monoclinic PdTiMoS6 (Cm), freestanding sheet, 3-layer by PBE+D3(BJ) -> cleavage energy 0.6 J/m²
TaSTe (R3m), sheet, 3 layers by PBE+D3(BJ) -> cleavage energy 0.7 J/m²
rhombohedral InSbTe3 (R3m), freestanding sheet, 1-layer slab by PBE+D3(BJ) -> cleavage energy 0.5 J/m²
monoclinic HfTaSe4 (C2/m), freestanding sheet, 3-layer by PBE+D3(BJ) -> cleavage energy 0.6 J/m²